Within ωB97M-V/C-PCM//B3LYP-D4, the cleavage of the Si–N bond by aqueous H2PO4⁻ in the Si(CH2SiH3)(OH)2-NHSiH3 cluster model of SiCN (with 3 extra explicit water molecules and 1 M etchant, via an associative route) (remark: this method missed its lab check) is found to have a ΔG of the reactant complex vs. separated reactants (25 °C) of 13.8 kJ/mol, a ΔG‡(TS1) vs. separated reactants (Si–O formation, 25 °C) of 69.2 kJ/mol, a Gibbs energy of the addition intermediate at 25 °C measured from the isolated reactants of 6.1 kJ/mol and a free energy of the product complex with respect to the isolated reactants at 25 °C of -31.3 kJ/mol.
Ge-Ge bond breaking by HF in aqueous germanium etching (cluster model Ge(GeH3)(OH)F-GeH3) (with 3 extra explicit water molecules and 1 M etchant, via an associative route) was studied in PBE0-D3(BJ)/SMD//B3LYP-D4 (remark: this method missed its lab check), where its ΔG of the reactant complex vs. separated reactants (25 °C) equals 17.0 kJ/mol, its free energy of intermediate 1 (adduct) at 25 °C with respect to the separated reactants equals 36.0 kJ/mol, its ΔG‡ of TS2 (Ge–Ge scission, 25 °C) measured from the separated reactants equals 140.8 kJ/mol, its Gibbs free energy of the second intermediate (bond cleaved, new group on the central atom) relative to the separated reactants at 25 °C equals 128.5 kJ/mol and its free energy of the product complex with respect to the isolated reactants at 25 °C equals 15.6 kJ/mol.